Calculated properties

According to r2SCAN+rVV10//rev-vdW-DF2, the reaction MoO2F2* → MoOF2* + O* on Mo(110) precovered with 10.7 Si per nm² (1.12 nm² cell) (remark: the same calculation in rev-vdW-DF2 missed its lab check on clean surfaces' barriers; the barrier may be too high, as the path starts above the reactants' lowest state) has an E$_{TS}$ − E(gas-phase reactant) of -1.71 eV.

At the optB88-vdW//rev-vdW-DF2 level, AlCl₃* → AlCl₂* + Cl* on RuAl(100), Al-terminated, 2.5 acac nm⁻² precoverage (1.61 nm² cell, acac: acetylacetonate) (remark: the same calculation in rev-vdW-DF2 missed its lab check on clean surfaces' barriers; the saddle has no imaginary mode on a rigid slab; any barrier to entering the layer is left out) shows an E$_{TS}$ − E(gas-phase reactant) of -2.11 eV.

At the RPBE//rev-vdW-DF2 level, bond cleavage in CH$_3$CH(CH$_3$)OH* to yield CH$_3$C(CH$_3$)OH* and H* on Ru(0001) with an acetylacetonate adlayer of 2.5 ligands nm⁻² (1.59 nm² cell, acac: acetylacetonate) (remark: the barrier may be too high, as the path starts above the reactants' lowest state) shows an E$_{TS}$ − E(gas-phase reactant) of 1.44 eV.

At the r2SCAN+rVV10//rev-vdW-DF2 level, the reaction Mo(C6H6)2* → Mo(C6H6)* + C6H6* on Mo/N-terminated β-Mo2N(001) (remark: the same calculation in rev-vdW-DF2 missed its lab check; the path may rise further; a lower path, on which other bonds change too, may exist; only an estimate, as no saddle converged) shows an E$_{TS}$ − E(gas-phase reactant) of -0.62 eV.

According to optB88-vdW//rev-vdW-DF2, the reaction Rh(cod)(Cp)* → Rh(cod)* + (Cp)* on Rh(211) precovered with 7.9 O per nm² (1.78 nm² cell, cod: 1,5-cyclooctadiene) (remark: the same calculation in rev-vdW-DF2 missed its lab check on clean surfaces' barriers; the layer rearranges into a higher form than its reference, and a lower one may exist; the top lies below the separated reactants or products) has an E$_{TS}$ − E(gas-phase reactant) of -1.14 eV and a transition-state destabilization relative to the clean surface, both energies referenced to the gas (positive = less stable) of 1.74 eV.

At the rev-vdW-DF2 level, Si$_3$H$_8$* dissociation into SiH$_3$SiH$_2$SiH$_2$* and H* on Si-terminated NbSi$_2$(10$\bar{1}$2) with 16.3 preadsorbed F atoms per nm² (supercell area of 1.53 nm²) (remark: this method missed its lab check on clean surfaces' barriers; the layer has a lower arrangement that the search missed; the barrier may be far too high, as the path may not begin at the reactant's lowest pose; the surface itself rearranges; counts from the reactant's rearranged layer; the top may be too high, as its layer is in a higher form than the reactant's; may include a further rebuilding of the surface) shows an E$_{TS}$ − E(gas-phase reactant) of 1.72 eV.

According to optB88-vdW//rev-vdW-DF2, the decomposition of ScBr$_3$* to ScBr$_2$* + Br* over Al/Sc-terminated Al$_3$Sc(111) in the presence of coadsorbed CH$_3$CH(CH$_2$)CH$_3$ (3.4 nm⁻²) (supercell area of 1.16 nm²) (remark: the same calculation in rev-vdW-DF2 missed its lab check on clean surfaces' barriers; the barrier may be too high, as the path starts above the reactants' lowest state; the saddle has no imaginary mode on a rigid slab; the layer rearranges into a higher form than its reference, and a lower one may exist; any barrier to entering the layer is left out) has an E$_{TS}$ − E(gas-phase reactant) of -0.97 eV.

At the r2SCAN+rVV10//rev-vdW-DF2 level, the reaction TiI4* → TiI3* + I* on Al-terminated γ-TiAl(110) precovered with 3.7 CH3CH(CH2)CH3 per nm² (supercell area of 1.37 nm²) (remark: the same calculation in rev-vdW-DF2 missed its lab check on clean surfaces' barriers; the surface itself rearranges; the energy of spin polarization is rev-vdW-DF2's; the layer rearranges into a higher form than its reference, and a lower one may exist; may include a further rebuilding of the surface; the slab's lower magnetic state isn't used; DFT didn't follow the whole path) shows an E$_{TS}$ − E(gas-phase reactant) of 0.40 eV.

At the rev-vdW-DF2 level, the decomposition of *IrH(CO)$_4$ to *IrH(CO)$_3$ and *CO on NH-modified Ir(111) (NH coverage 5.8 nm⁻²) (supercell area of 1.03 nm²) (remark: this method missed its lab check on clean surfaces' barriers; the layer rearranges into a higher form than its reference, and a lower one may exist; an earlier saddle may be higher) shows an E$_{TS}$ − E(gas-phase reactant) of -2.61 eV.

According to optB88-vdW//rev-vdW-DF2, the reaction C6H6* → cyclo[CCHCHCHCHCH]* + H* on Si-terminated tetragonal WSi2(112) precovered with 14.5 Si per nm² (supercell area of 1.24 nm²) (remark: the same calculation in rev-vdW-DF2 missed its lab check on clean surfaces' barriers; the search may have missed a lower arrangement of the layer) has an E$_{TS}$ − E(gas-phase reactant) of 0.10 eV and a transition-state destabilization relative to the clean surface, both energies referenced to the gas (positive = less stable) of -0.28 eV.

According to optB88-vdW//rev-vdW-DF2, the reaction Ni(CO)4* → Ni(CO)3* + CO* on Al/Ni-terminated NiAl(110) precovered with 4.3 CO per nm² (0.94 nm² cell) (remark: the same calculation in rev-vdW-DF2 missed its lab check on clean surfaces' barriers; any barrier to entering the layer is left out) has an E$_{TS}$ − E(gas-phase reactant) of -1.38 eV.

At the optB88-vdW//rev-vdW-DF2 level, MoO$_2$Br$_2$* → MoO$_2$Br* + Br* on Mo$_3$Si(110), Si-terminated, 3.7 N(CH$_3$)$_2$ nm⁻² precoverage (supercell area of 1.35 nm²) (remark: the same calculation in rev-vdW-DF2 missed its lab check on clean surfaces' barriers; the barrier may be too high, as the path starts above the reactants' lowest state; the layer rearranges into a higher form than its reference, and a lower one may exist; the search may have missed a lower arrangement of the layer) shows an E$_{TS}$ − E(gas-phase reactant) of -1.90 eV and a transition-state destabilization relative to the clean surface, both energies referenced to the gas (positive = less stable) of 0.97 eV.

According to optB88-vdW//rev-vdW-DF2, the reaction Al(CH3)2Cl* → Al(CH3)2* + Cl* on Al-terminated θ-CuAl2(001) precovered with 2.2 Me-amd per nm² (1.83 nm² cell, Me-amd: N,N'-dimethylacetamidinate) (remark: the same calculation in rev-vdW-DF2 missed its lab check on clean surfaces' barriers; the layer has a lower arrangement that the search missed; counts from the reactant's rearranged layer; the top may be too high, as its layer is in a higher form than the reactant's) has an E$_{TS}$ − E(gas-phase reactant) of -1.22 eV.

At the RPBE//rev-vdW-DF2 level, the reaction Pt(CH3)2(CO)2* → Pt(CH3)(CO)2* + CH3* on Si-terminated PtSi(011) (axes b < a < c) precovered with 5.7 Cl per nm² (supercell area of 1.58 nm²) shows an E$_{TS}$ − E(gas-phase reactant) of 3.52 eV.

According to optB88-vdW//rev-vdW-DF2, the cleavage of adsorbed RuO$_4$ to adsorbed RuO$_3$ plus adsorbed O on Ru/Si-terminated CsCl-type RuSi(110) precovered to 16.5 Ru per nm² (supercell area of 0.97 nm²) (remark: the same calculation in rev-vdW-DF2 missed its lab check on clean surfaces' barriers; the surface itself rearranges; the program warned about an electronic state) has an E$_{TS}$ − E(gas-phase reactant) of -6.81 eV and a transition-state destabilization relative to the clean surface, both energies referenced to the gas (positive = less stable) of -2.62 eV.

At the RPBE//rev-vdW-DF2 level, the reaction AlH2(acac)* → AlH(acac)* + H* on Al-terminated Ni2Al3(10-11) (acac: acetylacetonate) shows an E$_{TS}$ − E(gas-phase reactant) of -1.08 eV.

According to RPBE//rev-vdW-DF2, the reaction Si2Cl6* → 2 SiCl3* on Si-terminated CoSi2(111) precovered with 16.1 Si per nm² (1.12 nm² cell) (remark: a lower path, on which other bonds change too, may exist; only an estimate, as no saddle converged) has an E$_{TS}$ − E(gas-phase reactant) of 2.24 eV.

At the RPBE//rev-vdW-DF2 level, the C54-TiSi$_2$(111) surface step Si$_2$H$_6$(a) → SiH$_3$SiH$_2$(a) + H(a) (Si-terminated, 10.3 CH$_3$/nm² preadsorbed) (supercell area of 1.36 nm²) (remark: the layer has a lower arrangement that the search missed; the surface itself rearranges; counts from the reactant's rearranged layer; may include a further rebuilding of the surface; the barrier may be too low, as DFT didn't follow the whole path) shows an E$_{TS}$ − E(gas-phase reactant) of 2.72 eV.

At the RPBE//rev-vdW-DF2 level, the reaction SiH$_3$N(CH$_3$)$_2$* → SiH$_2$N(CH$_3$)$_2$* + H* on Ni-terminated δ-Ni$_2$Si(100) (axes b < a < c) precovered with 5.7 CO per nm² (supercell area of 1.05 nm²) (remark: the layer rearranges into a higher form than its reference, and a lower one may exist) shows an E$_{TS}$ − E(gas-phase reactant) of -0.37 eV and a transition-state destabilization relative to the clean surface, both energies referenced to the gas (positive = less stable) of 0.70 eV.